First-principles data

Q: What does PBEsol give for a neutral vacant palladium site in Ni3PdCo4 (C2/m) (32-atom cell, from the pure elements)?
A: The E_f is 1.4 eV.

Q: What does MACE-MPA-0 (machine-learned potential) give for a neutral gold-on-bismuth antisite defect (next to 4 Au, 3 Bi and 3 In) in BiInAu (P3m1) (36-atom cell, from the pure elements)?
A: The E_f is 0.0 eV.

Q: What does PBEsol give for scandium substituting for titanium in Ru4TiGe3 (I4/mmm) (1 in 4)?
A: The substitution energy is 0.0 eV.

Q: What does HSE06 give for Na2HSI (P21/m)?
A: The calculated largest E_g near the Fermi energy is 4.539 eV and the calculated gap between the highest occupied and lowest unoccupied levels is 4.539 eV.